{"compound": "α-cristobalite SiO2(101) surface with 4.9 single silanol groups per nm²", "system": "Cl atom (in Cl3H2HfO2Y; bonded to Hf; accepting an H bond from O; one of 3 alike) of the adsorbed product of the step Y-O-H* + HfCl4 → Y-O-HfCl3* + HCl (earlier: YCp3 binds at O-H and loses Cp as CpH, then H2O replaces the grafted group's Cp with OH, releasing CpH (twice)), coverage 0.61 per nm²", "method": "r2SCAN ΔSCF on r2SCAN+rVV10 geometries", "remark": "not checked against measurements; one OH had gained or lost an atom beforehand, which the equation doesn't show; the product may have lower forms", "Cl 2p3/2 BE shift (reference: Cl attached to Hf in HfCl4 vapor) [eV]": -0.74, "initial-state Cl 2p3/2 chemical shift referenced to Hf-bonded Cl in the free HfCl4 molecule [eV]": -0.19, "Cl 2p3/2 final-state shift (screening part only) vs. Hf-bonded Cl in HfCl4(g) [eV]": -0.55}